Computed values

With DFT (PBEsol), we obtain for monoclinic Ti2ZrWSi4 (Pm) a calculated band gap of 0.00 eV.
With PBEsol+D3, we obtain for orthorhombic AgNO2 (Imm2) a formation energy of -0.29 eV/atom. When it is measured, the formation enthalpy is -45 kJ/mol (orthorhombic, 298 K).